formula; case; method; remark; κ_L at 300 K with 1 × 10²¹ defects/cm³ [W/(m·K)]
4H-SiC; Te incorporated on the C sublattice, 4H stacking, uncharged defect on the k site of the C sublattice, mean over directions; HSE06 (partly with r2SCAN force constants) + T-matrix and Boltzmann transport; "the same calculation in r2SCAN missed its lab check; rough, as it's largely extrapolated to long waves; from a small supercell, whose images affect the defect strongly"; 44.6